DFT results

Within PET-OMat-S (machine-learned potential), TiTa2IrCo8 (Cm, #8) (remark: without LO-TO splitting) is found to have a highest zone-center phonon frequency of 276 cm-1.
CaZnO2 (R-3m, #166) was studied in DFT (PBEsol), where its lowest optical phonon at the zone centre (negative if imaginary) equals 88.71 cm⁻¹.
Ge13Si (R3m, #160) was studied in r2SCAN meta-GGA, where its lattice constant a equals 4.000 Å, its lattice constant c equals 68.53 Å, its density equals 5.101 g/cm³, its mean distance to the nearest neighbour equals 2.443 Å, its shortest distance from Si to its first shell of neighbours equals 2.402 Å and its longest distance from Si to its first shell of neighbours equals 2.434 Å.
Within DFT (PBEsol), TaW4C5 (P-6m2, #187) (biaxially strained by +4.5% in the (0001) plane) is found to have a strain normal to the (0001) plane of -1.492 %.
A free-standing 2D crystal of Cu2WS4 was studied in PET-OMat-S (machine-learned potential) (remark: without LO-TO splitting), where its highest zone-center phonon frequency equals 441 cm-1.
Tl3SbCl6 (Fm-3m, #225) (external pressure of 3 GPa) was studied in DFT (PBE), where its lattice constant a equals 10.86 Å, its density equals 4.910 g/cm³, its mean distance to the nearest neighbour equals 2.871 Å, its shortest distance from Tl to its first shell of neighbours equals 2.833 Å, its longest distance from Tl to its first shell of neighbours equals 3.842 Å and its change in volume equals -11.58 %.
Cu2GaAlTe4 (I-4) (+1% biaxial strain in the (001) plane, other dimensions held) was studied in DFT (PBEsol), where its energy relative to the unstrained cell equals 1.926 meV/atom and its mean in-plane stress, positive in tension equals 1.188 GPa.
MgZnO2 (P3m1, #156) (biaxially strained by -1.5% in the (0001) plane) was studied in HSE06 hybrid DFT (remark: doubtful: it includes the strain energy of another functional's geometry), where its energy relative to the unstrained cell equals -1.300 meV/atom.